Zr in P6$_{3}$/mmc, no. 194, interstitial iron diffusion by r²SCAN (remark: not checked against measurements) -> transition-state solution energy of Fe, highest saddle, vs. elemental bulk Fe 1.81 eV
TaN in P$\bar{6}$2m, no. 189, interstitial cadmium diffusion by PBEsol on r2SCAN geometries (remark: not checked against measurements; may not be converged with the cell's size) -> transition-state solution energy of Cd, highest saddle, vs. elemental bulk Cd 13.82 eV